First-principles data

PBEsol on HSE06 geometries gives W on Si's site in 4H-SiC (P63mc) (4H polytype, charge -1, spin 3/2, on the hexagonal site of Si, about C3v symmetry, nucleus: C with 3 Si at 1.84 to 1.85 Å and 1 W at 2.09 Å, 2.09 Å from the atom with the most spin) (remark: a mean over unlike nuclei or directions) an isotropic HFCC for ¹³C of -6.03 MHz, an anisotropic ¹³C HFC A_aniso (A∥ = A_iso + 2A_aniso) of 0.42 MHz and a Voronoi atomic spin population ρ of 0.109 electrons.